With B2GP-PLYP-D3(BJ)//ωB97X-D3(BJ), we obtain for the gas-phase dissociative electron attachment e⁻ + Me2O → CH2OMe + H⁻ (parent molecule: dimethyl ether) (remark: not checked against measurements) a thermochemical threshold energy at 0 K of 3.48 eV. With r2SCAN + T-matrix and Boltzmann transport, we obtain for a P substitutional on Ga in cubic gallium arsenide (charge +2, no free-carrier scattering, 1e20 defects/cm³) (remark: this method missed its lab check on dopants that give free carriers) a mean phonon-defect scattering rate from the mass change alone (0.5 THz) of 0.0033 ns⁻¹, a mean phonon-defect scattering rate from the mass change alone (1 THz) of 0.061 ns⁻¹, a mean phonon-defect scattering rate from the mass change alone (1.5 THz) of 0.41 ns⁻¹, a mean phonon-defect scattering rate from the mass change alone (2 THz) of 2.6 ns⁻¹, a mean phonon-defect scattering rate from the mass change alone (3 THz) of 18 ns⁻¹ and a mean phonon-defect scattering rate from the mass change alone (4 THz) of 3.4 ns⁻¹. With LDA, we obtain for polar orthorhombic (Pca21) HfO2 ((111) film at +3% biaxial strain, uniform polarization reversal with the polar and spacer layers swapping roles) (remark: the same calculation in r2SCAN+rVV10 missed its lab check; real films switch at far lower fields) an intrinsic coercive field from the path's steepest slope (forward) of 16.8 MV/cm and an intrinsic coercive field from the path's steepest slope (backward) of 16.8 MV/cm. With PBEsol, we obtain for the perovskite phase of SrSnO3 ((001) film at +1% biaxial strain, space group Pnma) (remark: not checked against measurements) a strain energy relative to the stress-free cell of 10.3 meV per formula unit and a mean in-plane stress (positive if tensile) of 2.6 GPa. Calculations on initially clean MgO(100) with 5.7 adsorbed HBr molecules per nm² (1.41 nm² cell) with r2SCAN+rVV10 (remark: a rebuilt layer, which a real surface needn't reach) yield a mean Bader charge (added H bonded to 1 O) of 0.58 e and a mean H-O bond length (added H bonded to 1 O) of 0.991 Å. With HSE06, we obtain for N on O's site in amorphous In-Ga-Zn oxide (In:Ga:Zn = 3:1:1) (at an O site originally bonded to Zn at 1.96 Å, Zn at 2.06 Å, In at 2.08 Å, Zn at 2.14 Å) (remark: a learned potential made the glass; not checked against measurements, and a related check on crystals missed; a single hole may be bound too weakly; one site in one model) a transition level below conduction band (+1/0) of 0.48 eV, a transition level below conduction band (0/-1) of 0.09 eV, a transition level above valence band (+1/0) of 1.91 eV and a transition level above valence band (0/-1) of 2.30 eV. Calculations on polar o-Hf0.5Zr0.5O2 with 6.25% of the cations replaced by Gd and 1.56% of the O sites left vacant as compensation ((111) film at -1% biaxial strain, one quasi-random Hf15Zr15Gd2O63 cell, uniform polarization reversal with oxygen crossing the cation planes, through Pbcm) with r2SCAN+rVV10 (remark: not checked against measurements) yield a switching barrier of 137.2 meV per formula unit, an energy of the reversed state relative to the start, with the dopants left in place of 6.7 meV per formula unit, a spontaneous polarization (half the charge switched along c) of 65.1 μC/cm² and a spontaneous polarization (normal to the film) of 38.3 μC/cm². Calculations on H-passivated Si(110) (one H per top Si atom) in which 9.6 H/nm² have been swapped for Cl (1.25 nm² cell) with r2SCAN+rVV10 (remark: from a provisional projection) yield a mean Cl-Si ICOHP (added Cl bonded to 1 Si) of -7.23 eV and a mean Cl-Si bond order ICOBI (added Cl bonded to 1 Si) of 0.91. Calculations on Cl on Se's site in free-standing monolayer 2H-WSe2 with rev-vdW-DF2 (remark: not checked against measurements) yield a formation energy when neutral (from Cl2 gas and solid Se) of 1.10 eV. With r2SCAN, we obtain for a Ga atom (bonded to 4 O; 3.56 Å from the defect) at an O vacancy holding one H (charge -1; as H on metal; the missing O was bonded to 1 Ga and 2 Zn; nearest metals Zn at 1.6 Å, Ga at 1.7 Å, Zn at 2.1 Å, Zn at 2.8 Å and Zn at 3.7 Å) in InGaZnO4 (amorphous, low density, 5.24 g/cm³) (remark: not checked against measurements; a learned potential made the glass; it may ionize in a larger cell; metals trap two of the electrons, and in HSE06 such forms are almost never as stable as charge +1; without the cell's charged background, about 0.2 eV higher per unit of positive charge; with the core hole its sign may differ) an initial-state Ga 1s binding-energy shift (relative to its element's mean in the defect-free film) of 0.00 eV and an initial-state Ga 1s binding-energy shift (relative to the same atom without the defect) of -0.05 eV. With DD-r2SCAN, we obtain for a Sn substitutional on In in bixbyite indium oxide (Ia-3) (in its lowest form at each charge) (remark: not checked against measurements) a relaxation volume (charge +1, Fermi level at the valence band top) of -2.0 Å³, a relaxation volume (charge +1, Fermi level at the conduction band bottom) of 3.7 Å³, a slope of the formation energy with tensile biaxial strain in the (001) plane (charge +1, Fermi level at the valence band top) of 23 meV/%, a slope of the formation energy with tensile strain under uniaxial stress along [110] (charge +1, Fermi level at the valence band top, minimum over orientations) of 0 meV/% and a slope of the formation energy with tensile strain under uniaxial stress along [110] (charge +1, Fermi level at the valence band top, maximum over orientations) of 16 meV/%. Calculations on Ni migration by the vacancy mechanism in TaC (Fm-3m) (on C's site, paired with a vacancy of C) with optB86b-vdW on r2SCAN geometries (remark: the same calculation in r2SCAN missed its lab check) yield an activation energy of diffusion at a fixed vacancy concentration of 2.68 eV. Calculations on atomic boron adsorbed on copper (111) with optB88-vdW//rev-vdW-DF2 (remark: the same calculation in rev-vdW-DF2 missed its lab check) yield a formation energy (against BH3(g) and H2(g)) of 1.01 eV. With r2SCAN, we obtain for a Fe substitutional on Al in sapphire (alumina) (in its lowest form at each charge) (remark: not checked against measurements) a relaxation volume (charge +1, Fermi level at the valence band top) of 0.8 Å³ and a relaxation volume (charge +1, Fermi level at the conduction band bottom) of 8.7 Å³. With PBEsol, we obtain for substitutional Co on Al sites at the RuAl(110)/TiN(111) interface (Ti-terminated TiN) (one solute atom per 1.64 nm², matched at 13:21 surface cells, rotated by 11.3°, TiN strained by 1.7% and -1.2%) (remark: the same calculation in r2SCAN missed its lab check; an idealized interface, with no sites tried inside the TiN; the conductor would break within itself first) a Rice-Wang change in the work of separation per solute atom (negative if embrittling) (solute on the TiN fracture surface) of 2.55 eV. With r2SCAN+rVV10//rev-vdW-DF2, we obtain for the reaction Al(iPr-amd)* → Al* + iPr-amd* on Al-terminated θ-CuAl2(001) (iPr-amd: N,N'-diisopropylacetamidinate) (remark: this method puts whole depositions too far uphill) a reaction energy (each species adsorbed separately) of -0.20 eV.